First-principles data

crystal  system  method  remark  DH_298 (bond dissociation enthalpy) [kJ mol⁻¹]
the gas-phase reaction Cu(nacnac) → Cu + nacnac  nacnac: N,N'-dimethyl-2,4-pentanediiminato  CCSD(T)//PBE0-D3(BJ)  not checked against measurements; the program warned about an electronic state  380.8